Compound	Symmetry	Method	Density [g/cm³]	Energy above competing phases [meV/atom]	Cohesive energy [eV/atom]	States at Fermi level [per eV per atom]
Cr₂Ti	P4/nmm	r²SCAN	5.83	59	3.81	0.56